According to optB88-vdW//rev-vdW-DF2, N₂H₄ on the (0001) surface of ruthenium precovered with 2.9 PF₃ species per nm² (1.02 nm² cell) (remark: the same calculation in rev-vdW-DF2 missed its lab check on clean surfaces) has an adsorption energy (negative if bound) of -2.02 eV and a change in adsorption energy from the clean surface (positive if weaker) of -0.34 eV. At the ωB97M-V//r²SCAN+rVV10 level, Si2H6 adsorbed on bare β-Si3N4(0001) (coverage 0.67 per nm², intact) (remark: not checked against measurements; the surface is metastable, as it has a lower form; at best metastable, as a reacted form is lower in r2SCAN+rVV10) shows an adsorption energy (negative if bound) of -1.21 eV. At the RPBE//rev-vdW-DF2 level, H₂ on Al/Ir-terminated IrAl(110) in the presence of preadsorbed chlorine (7.8 × 10¹⁴ atoms/cm²) (1.02 nm² cell) (remark: the same calculation in rev-vdW-DF2 missed its lab check on clean surfaces) shows an adsorption energy (negative if bound) of 0.01 eV. According to RPBE//rev-vdW-DF2, chd adsorbed on Mo(110) precovered with 5.3 Br per nm² (1.12 nm² cell, chd: 1,3-cyclohexadiene) (remark: the same calculation in rev-vdW-DF2 missed its lab check on clean surfaces; the layer rearranges into a higher form than its reference, and a lower one may exist) has an adsorption energy (negative if bound) of 0.69 eV and a change in adsorption energy from the clean surface (positive if weaker) of 1.69 eV. At the rev-vdW-DF2 level, C₂H₆ on the bare Ta-terminated θ-TaN(0001) surface (coverage 1.12 per nm², intact) (remark: the same calculation in r2SCAN+rVV10 missed its lab check; the surface is metastable, as it has a lower form) shows an adsorption energy (negative if bound) of -0.20 eV. According to RPBE-D3//r²SCAN+rVV10, acetic acid adsorbed on GaN(10-10), with one F on each top Ga and one H on each top N (coverage 1.01 per nm², intact) (remark: not checked against measurements) has an adsorption energy (negative if bound) of -0.78 eV. At the HSE06-D3//r²SCAN+rVV10 level, Hf(NMe2)4/GaP(110), bare surface (coverage 0.80 per nm², intact) (remark: the same calculation in r2SCAN+rVV10 missed its lab check) shows an adsorption energy (negative if bound) of -2.67 eV. At the r²SCAN+rVV10//rev-vdW-DF2 level, Pt(CH₂CHCH₂)₂/PtSi(011) (b < a < c setting, Si-terminated) with 17.7 Pt/nm² preadsorbed (1.58 nm² cell) (remark: the same calculation in rev-vdW-DF2 missed its lab check on clean surfaces; the surface itself rearranges) shows an adsorption energy (negative if bound) of -3.65 eV. According to rev-vdW-DF2, BH3 adsorbed on Rh(111) precovered with 11.9 F per nm² (1.01 nm² cell) (remark: this method missed its lab check on clean surfaces) has an adsorption energy (negative if bound) of -1.10 eV and a change in adsorption energy from the clean surface (positive if weaker) of 1.59 eV. According to optB88-vdW//rev-vdW-DF2, AlH(CH3)2 adsorbed on Al-terminated Al3Ta(110) precovered with 17.9 Ta per nm² (1.4 nm² cell) (remark: the same calculation in rev-vdW-DF2 missed its lab check on clean surfaces; it may split as it lands) has an adsorption energy (negative if bound) of -3.45 eV and a change in adsorption energy from the clean surface (positive if weaker) of -1.80 eV. According to RPBE-D3//r²SCAN+rVV10, Ta(NtBu)(NEt2)3 adsorbed on Si0.5Ge0.5(100)-(2×1), with one Cl on each dimer atom (coverage 0.41 per nm², intact) (remark: not checked against measurements; the gap nearly closes, so it's sensitive to the cell and method; one random arrangement of the alloy) has an adsorption energy (negative if bound) of -0.66 eV. According to r²SCAN+rVV10, MoF₆ on bare hex-La₂O₃(0001) (coverage 0.83 per nm², intact) (remark: not checked against measurements; partly dissociated, with a bond stretched by over 18%; at best metastable, as a reacted form is lower in r2SCAN+rVV10; a bond of the surface opens) has an adsorption energy (negative if bound) of -3.05 eV. At the ωB97M-V//r²SCAN+rVV10 level, HfCp(NMe2)3 adsorbed on aminated monoclinic HfO2(001), with 3.8 bridging NH2 and 3.8 bridging OH per nm² (coverage 0.95 per nm², intact) (remark: not checked against measurements; the surface is metastable, as it has a lower form) shows an adsorption energy (negative if bound) of -1.20 eV. According to RPBE-D3//r²SCAN+rVV10, TaCl₅ adsorbed at a hydroxylated wurtzite ZnO(0001) surface bearing 5.6 OH in bridging sites per nm² (coverage 0.92 per nm², intact) (remark: not checked against measurements; the slab has an unscreened polarization field; at best metastable, as a reacted form is lower in r2SCAN+rVV10; a bond of the surface opens) has an adsorption energy (negative if bound) of -3.80 eV. At the rev-vdW-DF2//r²SCAN+rVV10 level, CoCp2 adsorbed on fluorinated anatase TiO2(101), with 5.2 terminal F and 5.2 bridging F per nm² (coverage 0.86 per nm², intact) (remark: not checked against measurements; a self-trapped state could be lower; the gap nearly closes, so it's sensitive to the cell and method) shows an adsorption energy (negative if bound) of -2.59 eV. According to rev-vdW-DF2//r²SCAN+rVV10, Zr(NEtMe)4 adsorbed on 4H-SiC(0001), with one H on each top Si atom (coverage 0.64 per nm², intact) (remark: not checked against measurements) has an adsorption energy (negative if bound) of -0.58 eV. According to optB88-vdW//rev-vdW-DF2, SiCl₄ adsorbed on Cl-precovered (5.2 nm⁻²) Si-terminated NiSi₂(111) (1.15 nm² cell) (remark: the same calculation in rev-vdW-DF2 missed its lab check on clean surfaces) has an adsorption energy (negative if bound) of -0.71 eV and a change in adsorption energy from the clean surface (positive if weaker) of -0.19 eV. At the r²SCAN+rVV10 level, trimethylindium on clean Ag(111) (coverage 0.87 per nm², intact) (remark: this method missed its lab check) shows an adsorption energy (negative if bound) of -1.05 eV. According to rev-vdW-DF2, cyclo[C(CH₃)CH₂CH₂CH₂CH] on the Al-terminated (110) surface of D0₂₃ ZrAl₃ (remark: this method missed its lab check) has an adsorption energy (negative if bound) of -0.90 eV and a formation energy (against CH4(g) and H2(g)) of 4.35 eV. According to RPBE//rev-vdW-DF2, N₂ on iridium(111) with a Me-amd precoverage of 2.5 per nm² (1.61 nm² cell, Me-amd: N,N'-dimethylacetamidinate) (remark: the same calculation in rev-vdW-DF2 missed its lab check on clean surfaces) has an adsorption energy (negative if bound) of -0.13 eV. At the RPBE//rev-vdW-DF2 level, SiH₂I₂* on Ni/Si-terminated NiSi(111) precovered with 1.7 CH₂CHCH₂/nm² (1.16 nm² cell) (remark: the same calculation in rev-vdW-DF2 missed its lab check on clean surfaces; an adsorbed state may be short-lived; it may split as it lands) shows an adsorption energy (negative if bound) of 0.33 eV. According to rev-vdW-DF2, TaF₅ adsorbed on Ta-precovered (17.7 nm⁻²) Si-terminated TaSi₂(101̄2) (1.53 nm² cell) (remark: this method missed its lab check on clean surfaces; an adsorbed state may be short-lived; the layer has a lower arrangement that the search missed) has an adsorption energy (negative if bound) of -4.69 eV and a change in adsorption energy from the clean surface (positive if weaker) of -3.97 eV. According to rev-vdW-DF2//r²SCAN+rVV10, N₂ on the bare InP(110) surface (coverage 0.68 per nm², intact) (remark: the same calculation in r2SCAN+rVV10 missed its lab check) has an adsorption energy (negative if bound) of -0.15 eV. At the r²SCAN+rVV10//rev-vdW-DF2 level, Si₂H₆ adsorbed on Si-terminated CoSi₂(111) precovered with 3.4 acac per nm² (1.49 nm² cell, acac: acetylacetonate) (remark: the same calculation in rev-vdW-DF2 missed its lab check on clean surfaces; the layer has a lower arrangement that the search missed) shows an adsorption energy (negative if bound) of -0.26 eV. At the r²SCAN+rVV10 level, SF₆ on fluorinated bixbyite In₂O₃(111) (3.4 bridging F/nm²) (coverage 0.56 per nm², intact) (remark: not checked against measurements) shows an adsorption energy (negative if bound) of -0.47 eV. At the RPBE-D3//r²SCAN+rVV10 level, Zr(NEtMe)4 adsorbed on bare GaAs(110) (coverage 0.55 per nm², intact) (remark: the same calculation in r2SCAN+rVV10 missed its lab check) shows an adsorption energy (negative if bound) of -1.47 eV. At the HSE06-D3//r²SCAN+rVV10 level, SiMe4 adsorbed on Si(111), with one Cl on each top Si atom (coverage 0.87 per nm², intact) (remark: not checked against measurements) shows an adsorption energy (negative if bound) of -0.35 eV. At the RPBE//rev-vdW-DF2 level, CH₃ on Al/Rh-terminated RhAl(110) in the presence of preadsorbed phosphorus (5.9 × 10¹⁴ atoms/cm²) (1.01 nm² cell) (remark: the same calculation in rev-vdW-DF2 missed its lab check on clean surfaces) shows an adsorption energy (negative if bound) of -2.17 eV and a change in adsorption energy from the clean surface (positive if weaker) of -0.81 eV. At the HSE06-D3//r²SCAN+rVV10 level, O3 adsorbed on bare zinc-blende ZnS(110) (coverage 0.82 per nm², intact) (remark: the same calculation in r2SCAN+rVV10 missed its lab check; at best metastable, as a reacted form is lower in r2SCAN+rVV10) shows an adsorption energy (negative if bound) of -0.49 eV. According to RPBE//rev-vdW-DF2, the ScI₃/Al₃Sc(111) adsorption system (Al/Sc-terminated, 16.4 Al/nm² preadsorbed) (1.16 nm² cell) (remark: the same calculation in rev-vdW-DF2 missed its lab check on clean surfaces; the surface itself rearranges) has an adsorption energy (negative if bound) of -2.04 eV and a change in adsorption energy from the clean surface (positive if weaker) of 0.17 eV. At the ωB97M-V//r²SCAN+rVV10 level, WF₆ over fluorinated rutile GeO₂(110) bearing F at 5.6 nm⁻² in terminal and 5.6 nm⁻² in bridging sites (coverage 0.93 per nm², intact) (remark: not checked against measurements; depends on the slab's thickness) shows an adsorption energy (negative if bound) of -0.34 eV. At the rev-vdW-DF2//r²SCAN+rVV10 level, SiMe3Cl adsorbed on α-cristobalite SiO2(101) with 4.9 Si-H per nm² (coverage 0.61 per nm², intact) (remark: not checked against measurements) shows an adsorption energy (negative if bound) of -0.31 eV.